DFT results

We ran r²SCAN+U on Sr2Ca6Mn8O23 (space group Pmm2) and found that its intraband plasma frequency is 2.04 eV, its rms band velocity at the Fermi level is 4.91 ×10⁵ m/s, its interconnect figure of merit ρλ is 63.6 ×10⁻¹⁶ Ω m², its lowest plasma frequency ωp is 1.02 eV, its maximum plasma energy ħω_p is 3.22 eV and its ρλ along the most favorable axis is 27.5 ×10⁻¹⁶ Ω m².